According to GGA-PBEsol, CaSiF₆ (space group #148) has a static dielectric constant of 5.